Within B3LYP-D4/C-PCM with 12 explicit outer waters, [Y(C6H4O2)2(H2O)4]- (solvent: water) (square antiprismatic, singlet, ligand bound by 4 phenolic O; ligand, in any protonation state: catecholate) is found to have a mean bond length from Y to the ligand's phenolic O of 2.327 Å, a mean bond length from Y to water of 2.505 Å, a number of hydrogen bonds donated to the outer waters of 6 and a number of hydrogen bonds accepted from the outer waters of 9.